crystal & space group & method & remark & result \\
\hline
Pt4Ge4TeS3 & R3 & DFT (r2SCAN) & - & ρ 9.877 g/cm³; average nearest-neighbor distance 2.418 Å; lattice parameter a 8.576 Å; c-axis lattice parameter 10.25 Å; average distance from Te to its 4 nearest neighbors 2.586 Å; average distance from S to its 4 nearest neighbors 2.485 Å \\
Ta2CrFe & P4/mmm & DFT (r2SCAN) & - & ρ 13.49 g/cm³; average nearest-neighbor distance 2.657 Å; lattice parameter a 3.073 Å; average distance from the Fe site to its 8 nearest neighbors 2.656 Å \\
Mg3HgSe4 & Pm-3m & DFT (r2SCAN) & - & ρ 5.685 g/cm³; average nearest-neighbor distance 2.781 Å; lattice parameter a 5.563 Å; average distance from Mg to its 6 nearest neighbors 2.781 Å; average distance from Hg to its 6 nearest neighbors 2.781 Å \\
Ir3Co & Pm-3m & DFT (r2SCAN) & doubtful: a missing or small moment may come from starting with too little spin, or none & ρ 19.86 g/cm³; average nearest-neighbor distance 2.659 Å; lattice parameter a 3.760 Å; average distance from the Co site to its 12 nearest neighbors 2.659 Å \\